Calculated properties

LiAgGa2S4 (I-4) / SG4 (remark: doubtful) / hole mass (harmonic mean over directions) 1.733 m_e
Rb2TaNbS6 (Imm2) / HSE / hole mass (harmonic mean over directions) 0.920 m_e
AsSI (C2/m) / rVV10 (remark: doubtful) / hole mass (harmonic mean over directions) 0.493 m_e
CsK3AuCl3 (Pm-3m) / DFT-LDA (remark: doubtful) / hole mass (harmonic mean over directions) 4.355 m_e